formula	symmetry	case	method	computed bandgap energy [eV]
MnFeS3	P21/m	(010) surface, 9.7 Å film	hybrid DFT (HSE06)	0.00
Pt2Ta (001)	Cmcm, orthorhombic	thickness t = 4.7 Å	hybrid DFT (HSE06)	0.00
Ni5Pt6P (001)	Immm, orthorhombic	thickness t = 5.7 Å	r²SCAN+rVV10	0.00
Ta2PtSe6	C2/m, monoclinic	2D form, 1-layer-thick film	optB88-vdW	0.00
TiLaSi	P4/nmm, tetragonal	-	DFT-PBEsol	0.00
cubic AlNaCs2F6 (110)	Fm-3m, cubic	thickness t = 9.1 Å	hybrid DFT (HSE06)	7.03
Ag3Zr4 (100)	I4/mmm, tetragonal	thickness t = 6.7 Å	hybrid DFT (HSE06)	0.00
WNbTa2C4 (110)	P4mm, tetragonal	thickness t = 6.6 Å	hybrid DFT (HSE06)	0.00
AlZnSrBa (11-20)	R3m, rhombohedral	thickness t = 4.5 Å	DFT (r2SCAN)	0.00
scheelite-type ScLiF4 (001)	-	thickness t = 5.0 Å	hybrid DFT (HSE06)	9.21
Al2YbGe2	-	film, in (0001) orientation,, thickness ≈ 14 Å, Cd substituted for the outermost Al	DFT-PBEsol	0.00
Mg2NaCsSb2	C2/m, monoclinic	-	DFT (r2SCAN)	1.31
SrCaAuAg	F-43m	(110) surface, 10.5 Å film	HISS	0.00
BiAlPt2ZrHf	I-4, tetragonal	-	r²SCANh	1.42
ordered Cd0.6Zn0.4S	Cm, monoclinic	-	DFT (r2SCAN)	1.82
CaHfO3	R-3	(11-20) surface, 5.5 Å film	hybrid DFT (HSE06)	5.08